DFT results

## Ba2IrO4 (I4/mmm), -0.5% biaxial strain in the (110) plane
DFT-PBEsol results
remark: without LO-TO splitting
highest optical phonon frequency at Γ: 597 cm-1

## Heusler ScPd2In (Fm-3m)
DFT-PBEsol results
remark: without LO-TO splitting
highest optical phonon frequency at Γ: 214 cm-1

## Hg4S3Se (I4/mmm), on the lattice of Cd4S3Se
DFT-PBEsol results
remark: without LO-TO splitting
highest optical phonon frequency at Γ: 251 cm-1

## TiSiC2 (P63mc)
PET-OMat-S (machine-learned potential) results
remark: without LO-TO splitting
highest optical phonon frequency at Γ: 780 cm-1

## trigonal Cd3Hg2Zn3S8 (P3m1), -3% biaxial strain in the (0001) plane
Stillinger-Weber (force field) results
remark: without LO-TO splitting
highest optical phonon frequency at Γ: 461 cm-1

## tetragonal Ir2MnGa (P4/mmm), on the lattice of Ir2ZnGa
DFT-HSE06 results
remark: without LO-TO splitting
highest optical phonon frequency at Γ: 297 cm-1

## orthorhombic Mo2IrNi (Pmmm)
DFT-r2SCAN results
remark: without LO-TO splitting
highest optical phonon frequency at Γ: 250 cm-1

## monoclinic Sn5HgSe6 (C2/m)
PET-MAD-S 1.6 (machine-learned potential) results
remark: without LO-TO splitting
highest optical phonon frequency at Γ: 136 cm-1